{"compound": "freestanding HfO2 membrane with (-111) faces and 6 cation layers, derived from the monoclinic P21/c polymorph", "system": "with 2 H2O taken up on each face, doped with 1 Ti for Hf per 44 Å² cell, dopants in the outermost cation layer", "method": "PBEsol on r2SCAN+rVV10 geometries", "remark": "not checked against measurements", "solution energy with chemical potentials set by rutile TiO2 and m-HfO2 [eV per Ti]": 0.147}